DFT results

We ran GGA-PBEsol on TiHfCN (space group R3m, #160) (keeping the HfZrCN lattice) and found that its DOS within ~0.2 eV of E_F is 0.348 states/eV per atom and its average Fermi velocity is 5.771 10⁵ m/s. When CoRuSi4 (space group P4/mmm, #123) is calculated with GGA-PBEsol, the DOS within ~0.2 eV of E_F is 0.439 states/eV per atom. We ran rVV10 on a two-dimensional (2D) nanosheet of MoHfSe2Te2 and found that its DOS within ~0.2 eV of E_F is 0.585 states/eV per atom. When Ni2Ge (space group P63/mmc, #194) (at 20 gigapascals) is calculated with revTPSS, the DOS within ~0.2 eV of E_F is 0.545 states/eV per atom.